With r2SCAN, we obtain for Al-doped ZnTe (F-43m, 5.6×10²⁰ cm⁻³, 3.12% of Zn sites substituted) (periodic impurities in the neutral charge state, lattice vectors from r2SCAN+rVV10 before doping) (remark: the same calculation in HSE06 missed its lab check) a relative shift in the optical (conductivity) effective mass caused by the spin–orbit interaction (undoped host, rigid-band model, matched electron concentration) of 1 %.

With r2SCAN, we obtain for O-doped InN (P63mc, 6.25% of N sites substituted, 2.0×10²¹ cm⁻³) (neutral dopants in a periodic supercell, undoped r2SCAN lattice parameters) (remark: the same calculation in HSE06 missed its lab check) a relative shift in the optical (conductivity) effective mass caused by the spin–orbit interaction (undoped host, rigid-band model, matched electron concentration) of 0.0 %.

With r2SCAN, we obtain for selenium-doped P6₃mc InN with 2.78% substitution on the nitrogen sublattice (8.9×10²⁰ dopant atoms/cm³) (neutral dopants in a periodic supercell, undoped r2SCAN lattice parameters) (remark: the same calculation in HSE06 missed its lab check) a relative shift in the optical (conductivity) effective mass caused by the spin–orbit interaction (undoped host, rigid-band model, matched electron concentration) of 0.0 %.

Calculations on bismuth-doped P6₃mc ZnO with 1.39% substitution on the zinc sublattice (5.9×10²⁰ dopant atoms/cm³) (neutral dopants in a periodic supercell, undoped r2SCAN lattice parameters) with r2SCAN (remark: the same calculation in HSE06 missed its lab check) yield a relative shift in the optical (conductivity) effective mass caused by the spin–orbit interaction (undoped host, rigid-band model, matched electron concentration) of 0.0 %.

Calculations on P-4m2 Si₃Ge with 1.9×10²⁰ Sb atoms/cm³ occupying 1.56% of the Ge positions (ordered alloy, periodically repeated neutral dopants, lattice constants fixed at the undoped r2SCAN values) with r2SCAN (remark: the same calculation in HSE06 missed its lab check) yield a relative shift in the optical (conductivity) effective mass caused by the spin–orbit interaction (undoped host, rigid-band model, matched electron concentration) of 0.0 %.